Computed values

With RPBE//r²SCAN+rVV10, we obtain for the reaction CH3* + H* → CH4(g) (recombinative desorption) at two top atoms that face each other across a trough (Ge-CH3 and Ge-H) on otherwise hydrogen-terminated Ge(110) surface (1.36 nm² cell) (remark: r2SCAN+rVV10 missed its lab check on barriers; a state with two lone dangling bonds may have a lower, spin-polarized form) an activation barrier (from the start of the path) of 2.04 eV and a reverse barrier (from the adsorbed products) of 1.32 eV. With rev-vdW-DF2//r²SCAN+rVV10, we obtain for the reaction F* + H* → HF(g) (recombinative desorption) at facing atoms of two dimer rows (Si-F and Ge-H) on otherwise clean Si(001)-2×1 (2.36 nm² cell) (remark: r2SCAN+rVV10 missed its lab check on barriers; a bare dimer is flat rather than buckled in some state; a spin crossing wasn't calculated; a state with two lone dangling bonds may have a lower, spin-polarized form) an activation barrier of 2.62 eV and a reverse barrier (from the adsorbed products) of 0.43 eV. Calculations on the reaction PH3(g) → PH2* + H* (dissociative adsorption; PH2 goes to the In atom and H to the As atom) at a threefold atom at the trench's edge and the dimer atom that it bears (bare In and bare As) on clean InAs(001)-(2×4)β2 (2.96 nm² cell) with r²SCAN+rVV10 (remark: this method missed its lab check on barriers) yield an activation barrier (from the adsorbed state) of 1.17 eV, a transition-state energy (relative to the separated reactants) of 0.50 eV and a reverse barrier of 1.11 eV. With r²SCAN on r²SCAN+rVV10 geometries, we obtain for the reaction Si-O + NH3 → Si-NH2 + H-O of one molecule with one Si-O bond in Y2Si2O7 in the amorphous state (at the bond with the lowest transition state found) (remark: barely checked against measurements; a learned potential made the glass; probably about 0.2 eV too low, to judge by coupled cluster on molecules; the search is unsure in glasses with a metal; the attacked bond doesn't fully break; includes the molecule's move from another atom, where it may react more easily) an activation barrier (from the molecule's lowest state beside the bond) of 1.19 eV. Calculations on the reaction O-Y(MeCp)2* + O3 → O-Y(MeCp)(MeCpO3)* (oxidant's insertion; following O-H* + Y(MeCp)3 → O-Y(MeCp)2* + MeCpH; the grafted Y is bonded to one O and one OH of the surface) on hydroxylated α-cristobalite SiO2(101) with 4.9 single silanols per nm² (1.63 nm² cell) with r²SCAN+rVV10 (remark: not checked against measurements; an electron probably moves on adsorption; its electronic state is in doubt; one determinant describes ozone poorly; the surface has already gained unpaired spins) yield an activation barrier (from the adsorbed state) of 0.22 eV. With HSE06-D3(BJ)//r²SCAN+rVV10, we obtain for the reaction O-H* + InMe3 → O-InMe2* + CH4 (first ligand exchange) on amorphous HfO2 with 6.7 OH per nm² (1.19 nm² cell) (remark: r2SCAN+rVV10 missed its lab check on barriers; one patch of a glass that a learned potential made) an activation barrier (from the adsorbed state) of 0.51 eV, a transition-state energy (relative to the separated reactants) of -0.74 eV and a reverse barrier (from the adsorbed products) of 1.57 eV. Calculations on the reaction O-AlMeCl* + O3 → O-AlCl(OOOMe)* (oxidant's insertion; following O-H* + AlMe2Cl → O-AlMeCl* + CH4; the grafted Al is bonded to one O and two OH of the surface) on hydroxyl-terminated α-Al2O3(0001), 15.3 bridging OH per nm² (1.37 nm² cell) with RPBE//r²SCAN+rVV10 (remark: not checked against measurements; a barrierless path may exist; a higher saddle may lie on the way; its electronic state is in doubt; one determinant describes ozone poorly; the saddle covers only a later part of the step) yield an activation barrier (from the start of the path) of 0.12 eV. With r²SCAN+rVV10, we obtain for the etch step *TiF + *O + HF(g) + HF(g) → *TiF-F + *O-H + HF(g) (HF splitting its H-F bond over TiF and O, with a second HF as the proton's relay) on fluorinated anatase TiO2(001) carrying 4.7 atop F per square nanometre (1.28 nm² cell) (remark: not checked against measurements; a higher saddle may lie on the way; the saddle covers only a later part of the step) an activation barrier (from the adsorbed state) of 0.49 eV, a transition-state energy (relative to the separated reactants) of -0.93 eV and an overall barrier (largest rise from any state to a later one, desorption included) of 0.73 eV. Calculations on the etch step *Sn + *OH + HF(g) + HF(g) → *Sn-F + HF(g) + H2O(g) (HF turning OH into H2O, with a second HF as the proton's relay) on hydroxylated rutile SnO2(110), with 4.7 terminal OH and 4.7 bridging OH per nm² (1.29 nm² cell) with RPBE//r²SCAN+rVV10 (remark: not checked against measurements; sensitive to the slab's thickness) yield an activation barrier (from the adsorbed state) of 1.10 eV, a transition-state energy (relative to the separated reactants) of 0.47 eV, a reverse barrier (from the adsorbed products) of 1.30 eV and an overall barrier (largest rise from any state to a later one, desorption included) of 1.10 eV. Calculations on the reaction B(C2H5)3(g) + NH2* → NH(B(C2H5)2)* + C2H6(g) (exchange with a surface group; the two bonds swap partners) at a surface Al atom on AlN(10-10), otherwise clean (a neighbouring N bears H, 1.23 nm² cell) with rev-vdW-DF2//r²SCAN+rVV10 (remark: not checked against measurements) yield an activation barrier (from the adsorbed state) of 1.86 eV, a transition-state energy (relative to the separated reactants) of 0.09 eV and a reverse barrier (from the adsorbed products) of 2.27 eV. With HSE06-D3(BJ)//r²SCAN+rVV10, we obtain for the reaction N-H* + Al(NMe2)3 → N-Al(NMe2)2* + HNMe2 (first ligand exchange) on β-Si3N4(0001) with 6.0 NH2 and 6.0 NH per nm² (1.50 nm² cell) (remark: r2SCAN+rVV10 missed its lab check on barriers) an activation barrier (from the adsorbed state) of 0.60 eV, a transition-state energy (relative to the separated reactants) of -0.86 eV and a reverse barrier (from the adsorbed products) of 1.09 eV. With RPBE//r²SCAN+rVV10, we obtain for the etch step (*Si)2(*SiH)Si• + NF3(g) → (*Si)2(*SiH)SiF + NF2(g) (the dangling bond taking F from NF3) on hydrogen-passivated Si(100)-2×1 surface with one hydrogen atom on each dimer atom (1.18 nm² cell) (remark: r2SCAN+rVV10 missed its lab check on barriers; semilocal DFT tends to lower or remove radicals' barriers) an activation barrier (from the adsorbed state) of 0.02 eV, a transition-state energy (relative to the separated reactants) of 0.16 eV, a reverse barrier (from the adsorbed products) of 3.01 eV and an overall barrier (largest rise from any state to a later one, desorption included) of 0.16 eV.